First-principles data

When monoclinic MgS7Y4 (space group No. 8) is calculated with HSE, the calculated least direct gap is 2.26 eV.

We ran HSE on cubic PtSeSn (space group No. 198) and found that its calculated least direct gap is 1.12 eV.

When monoclinic CdCu2GeSe2Te2 (space group No. 5) is calculated with HSE, the calculated least direct gap is 0.75 eV.

We ran r²SCAN on trigonal CuTe2Tm (space group No. 156) (remark: 4f levels left out) and found that its calculated least direct gap is 1.74 eV.

We ran HSE on rhombohedral Lu6O12Te (space group No. 148) and found that its calculated least direct gap is 4.63 eV.

We ran HSE on TiPN3 (space group C2/c) and found that its calculated least direct gap is 2.10 eV.

We ran HSE on monoclinic BaCoN2Sr (space group No. 12) and found that its calculated least direct gap is 1.63 eV.

When monoclinic Ag2HgSe2 (space group No. 14) is calculated with HSE, the calculated least direct gap is 0.88 eV.

We ran r²SCAN on rhombohedral GeO3Ti (space group No. 148) and found that its calculated least direct gap is 1.75 eV.

When Mg2Te3O8 (space group C2/c) is calculated with HSE, the calculated least direct gap is 4.86 eV.

When Na3NbO4 (space group C2/m) is calculated with HSE, the calculated least direct gap is 5.70 eV, the calculated band gap with spin-orbit coupling is 5.67 eV, the density is 3.84 g/cm³ and the energy above competing phases is -94 meV/atom. When it is measured, the density is 3.84 g/cm³ (monoclinic).

We ran HSE on tetragonal Cs2GeHgTe4 (space group No. 121) and found that its calculated least direct gap is 1.60 eV and its calculated band gap with spin-orbit coupling is 0.91 eV.